Simulation summary

## TiMo2Al2, (100)-oriented film, thickness: approx. 10 Å, indexing: ordered cell, substitution: Ge for outermost Al
HSE results
calculated band-gap energy: 0.00 eV

## (110)-oriented ordered HgS0.5Te0.5 surface in I-42d, 8.8 Å thick
HSE results
conduction band minimum below the vacuum level: 4.22 eV

## OsTe2 in Pnnm
HSE results
remark: doubtful: it includes the strain energy of another functional's geometry
formation energy per atom: -0.28 eV per atom

## (100)-oriented Ga2AlNP2 surface in I-4m2, 3.6 Å thick
HSE results
ionization energy: 5.73 eV